DFT results

4H-SiC [P63mc], Pt on Si's site, 4H polytype, charge 0, spin 1, on the hexagonal site of Si, about Cs symmetry, nucleus: Pt with 4 C at 2.03 to 2.09 Å, part of the defect and with the most spin / HSE06 (remark: transition-metal guests' couplings missed their lab check; the ground state is unsure; much of the isotropic part may be the PAW potential's error; the orbital term is left out, and may be large) / principal ¹⁹⁵Pt hyperfine value (smallest in size) -352 MHz / principal ¹⁹⁵Pt hyperfine value (middle in size) -467 MHz / principal ¹⁹⁵Pt hyperfine value (largest in size) -845 MHz / core-polarization part of the isotropic ¹⁹⁵Pt hyperfine coupling -420 MHz